First-principles data

Crystal & Space group & Theory & V/N [Å^3/atom] \\
\hline
Sc10Sb3As5Se2 & Pm & HISS & 22 \\